With r²SCAN, we obtain for an ordered substitutional alloy with Sc occupying 1/2 of the Al sites in Al1 N1 in #186 (wurtzite phase, neutral AlScN2 cell with P3m1 symmetry, Sc ordered in complete (0001) layers, under uniaxial tensile stress along [0001]) a d(Sc–N) of the most stretched bond at tensile strain ε = 12.5% of 2.327 Å, a d(Sc–N) of the most stretched bond at tensile strain ε = 15% of 2.397 Å, a d(Sc–N) of the most stretched bond at tensile strain ε = 17.5% of 2.487 Å, a d(Sc–N) of the most stretched bond at tensile strain ε = 20% of 2.607 Å and a d(Sc–N) of the most stretched bond at tensile strain ε = 22.5% of 2.735 Å.